Computed values

r2SCAN-L predicts that ZrV2C2 [R-3m] has a cell volume per atom of 11.9 Å³/atom.

PET-OMAD-S (machine-learned potential) predicts that CuSi2P3 [Imm2] (under 3 GPa) has a cell volume per atom of 17.2 Å³/atom.

r2SCAN gives Mg3ZnSe4 [P-43m] a cell volume per atom of 25.3 Å³/atom.

LDA predicts that HfNb2C2 [Immm] has a cell volume per atom of 13.4 Å³/atom.

vdW-DF3-opt1 gives Zr3S5Te [P31m] a cell volume per atom of 23.9 Å³/atom.

MS2 predicts that Mg2NiAu [Fm-3m] has a cell volume per atom of 15.4 Å³/atom.

PBEsol gives NaCaSeCl [R3m] a cell volume per atom of 24.9 Å³/atom.

LDA predicts that LaRu2SiAs [I4mm] (under 2 GPa) has a cell volume per atom of 17.2 Å³/atom.

r2SCAN+rVV10 gives FeRh2In [P4/mmm] (-3% strain applied along the [100] axis) a cell volume per atom of 14.7 Å³/atom.

WC gives Ba2Zn [C2/m] a cell volume per atom of 36.0 Å³/atom.

PBEsol predicts that Ti4N2PAs [P-6m2] has a cell volume per atom of 12.2 Å³/atom.

r2SCAN+rVV10 predicts that Ge5STe4 [R3m] (remark: doubtful: it relaxed to a cell whose proportions differ from the given one's by over 8%) has a cell volume per atom of 32.6 Å³/atom.